Computed values

Task: estimate the r²SCAN+rVV10 result for atomic N adsorbed on bare Ge(111), with adatoms and rest atoms (2×2) (areal density of adsorbates: 0.60 nm⁻²) (remark: a bond of the surface opens).
Answer: shortest N_ads–Ge_surf bond distance 1.71 Å